DFT results

Calculations on WRu15Si16 in Fm-3m with r²SCAN yield a bulk modulus of 276 GPa.
Calculations on FeNiAl2 in P4/mmm, #123 with r²SCAN yield a magnetization M of 0.00 μB/atom.
With r²SCAN, we obtain for Pt4Ge (101) in I4/m, #87 a surface energy γ of 1.05 J/m2.
With GGA-PBEsol, we obtain for Ti2W2AlC3 in P6_3/mmc, #194 a bulk modulus of 254 GPa.
Calculations on Ca6N2Te3 (32-54) in R-3c, #167 with r²SCAN+rVV10 yield a surface energy γ of 0.87 J/m2.
Calculations on Sr4Ni3O10 in Pbca, #61 with r²SCAN yield a bulk modulus of 119 GPa.
Calculations on ordered Hg0.5Cd0.5As2 in F222, #22 with HSE yield a computed minimum direct energy gap of 1.02 eV and a computed band-gap energy (incl. SOC) of 0.22 eV.
Calculations on Tl2Ti5O11 (110) in C2/m, #12 with r²SCAN+U+rVV10 yield a surface energy γ of 0.86 J/m2.
With GGA-PBEsol, we obtain for Ba2AlPaO6 in Fm-3m, #225 a hole self-trapping energy from the ab initio polaron equations of 0.31 eV, a hole polaron level above the valence band maximum (polaron equations) of 0.83 eV, an RMS radius of the self-trapped hole of 3.5 Å, a maximum atomic displacement around the self-trapped hole of 0.06 Å, a stabilisation energy for electron self-trapping in the polaron-equation approach of 0.85 eV and a self-trapped electron level below the conduction band edge (polaron equations) of 1.73 eV.
Calculations on Mn2InN in P6_3/mmc, #194 with r²SCAN yield a ρ of 6.87 g/cm^3, a formation energy with respect to competing phases of 37 meV/atom, an energy of cohesion of 3.76 eV/atom and a density of states at the Fermi level of 0.27 per eV per atom.
With r²SCAN, we obtain for Re6C3N in P-6m2, #187 (rich: C) a surface formation energy of the most favourable termination of the easiest face at the C-rich extreme of 1.00 J/m2 and a work function of the most stable termination of the lowest-energy surface in the C-rich limit of 7.43 eV.
Calculations on InAlO2 in R-3m with r²SCANh yield a ρ of 6.22 g/cm^3 and a formation energy with respect to competing phases of 71 meV/atom.